First-principles data

According to PET-OMat-S (machine-learned potential), CdZnSe2 [P6_3mc, #186] (biaxial ε_∥ = +1.5%, (0001) plane) (remark: without LO-TO splitting) has a highest-frequency Γ mode without LO–TO splitting of 218 cm-1.